## amorphous InGaZnO4, O atom (bonded to 1 In, 1 Ga and 1 Zn; 2.82 Å from the defect) at an O vacancy (charge +2; the missing O was bonded to 2 Ga and 1 Zn; nearest metals Zn at 1.8 Å, Ga at 2.2 Å, Ga at 2.3 Å, Zn at 2.9 Å and Zn at 3.4 Å)
HSE06 on r²SCAN geometries results
remark: such values missed their lab check; a learned potential made the glass
C_Q (e²qQ/h) of ¹⁷O: 4.42 MHz